## B diffusion along the bcc-Mo Σ13 (510)[001] symmetrical tilt grain boundary
RPBE results
remark: the same calculation in r2SCAN missed its lab check
segregation energy from its most stable site in bulk Mo (negative if bound): -3.64 eV